amorphous In-Zn-O with In:Zn = 1:5, O atom (of a hydroxyl; neighbours Zn at 2.03 Å (which has 4 O), In at 2.24 Å (6 O), In at 2.26 Å (5 O); H at 1.011 Å; 1.01 Å from the defect) at interstitial H (charge +1; as a hydroxyl; nearest metals Zn at 2.3 Å, Zn at 2.4 Å, In at 2.5 Å, In at 2.7 Å and Zn at 2.9 Å) by LAK with a full core hole on r²SCAN geometries (remark: such values missed their lab check; a learned potential made the glass) → O K-edge XANES onset shift (same atom, with defect minus without) 1.67 eV, shift of the intensity-weighted mean energy of the O K-edge absorption vs. the same atom with the defect absent 1.42 eV
amorphous InGaZnO4 (cooled at 270 K/ps), O atom (of a hydroxyl; neighbours Ga at 1.85 Å (which has 4 O), Ga at 1.99 Å (5 O); H at 0.982 Å; 0.98 Å from the defect) at interstitial H (charge +1; as a hydroxyl; nearest metals Ga at 2.3 Å, Zn at 2.5 Å, Zn at 2.6 Å, Ga at 2.6 Å and Zn at 2.8 Å) by r²SCAN with half a core hole (remark: such values missed their lab check; a learned potential made the glass; includes a lasting rearrangement of the glass) → O K-edge XANES onset shift (same atom, with defect minus without) 2.10 eV, shift of the intensity-weighted mean energy of the O K-edge absorption vs. the same atom with the defect absent 1.24 eV
amorphous In-Ga-Zn oxide (In:Ga:Zn = 10:1:1), O atom (neighbours Zn at 1.96 Å (which has 4 O), In at 2.15 Å (5 O), In at 2.27 Å (6 O), In at 2.33 Å (6 O); 2.14 Å from the defect) at an O vacancy (charge +2; the missing O was bonded to 2 In and 2 Zn; nearest metals Zn at 2.2 Å, In at 2.3 Å, In at 2.5 Å, Zn at 2.5 Å and In at 3.4 Å) by r²SCAN with half a core hole (remark: such values missed their lab check; a learned potential made the glass) → O K-edge XANES onset shift (same atom, with defect minus without) -0.31 eV, shift of the intensity-weighted mean energy of the O K-edge absorption vs. the same atom with the defect absent -0.49 eV
amorphous In-Zn-O with In:Zn = 5:1, O atom (of a hydroxyl; neighbours In at 2.20 Å (which has 6 O), In at 2.23 Å (6 O), In at 2.29 Å (6 O); H at 0.995 Å; 1.0 Å from the defect) at interstitial H (charge +1; as a hydroxyl; nearest metals In at 2.6 Å, In at 2.7 Å, In at 2.7 Å, In at 2.8 Å and In at 3.0 Å) by LAK with a full core hole on r²SCAN geometries (remark: such values missed their lab check; a learned potential made the glass) → O K-edge XANES onset shift (same atom, with defect minus without) 2.28 eV, shift of the intensity-weighted mean energy of the O K-edge absorption vs. the same atom with the defect absent 1.19 eV
amorphous In-Ga oxide (In:Ga = 1:5), O atom (of a hydroxyl; neighbours Ga at 1.88 Å (which has 4 O), In at 2.14 Å (6 O); H at 0.973 Å; 0.97 Å from the defect) at interstitial H (charge +1; as a hydroxyl; nearest metals Ga at 2.4 Å, Ga at 2.6 Å, In at 2.7 Å, Ga at 2.9 Å and Ga at 3.6 Å) by r²SCAN with a full core hole (remark: such values missed their lab check; a learned potential made the glass) → O K-edge XANES onset shift (same atom, with defect minus without) 1.63 eV, shift of the intensity-weighted mean energy of the O K-edge absorption vs. the same atom with the defect absent 0.70 eV
amorphous Ga-Zn-O with Ga:Zn = 1:1, O atom (neighbours Ga at 1.75 Å (which has 3 O), Zn at 1.89 Å (4 O), Zn at 1.91 Å (4 O); 3.47 Å from the defect) at an O vacancy (charge +2; the missing O was bonded to 2 Ga and 1 Zn; nearest metals Zn at 2.0 Å, Ga at 2.2 Å, Ga at 2.9 Å, Zn at 3.3 Å and Ga at 3.5 Å) by r²SCAN with a full core hole (remark: such values missed their lab check; a learned potential made the glass) → O K-edge XANES onset shift (same atom, with defect minus without) -0.93 eV, shift of the intensity-weighted mean energy of the O K-edge absorption vs. the same atom with the defect absent 0.05 eV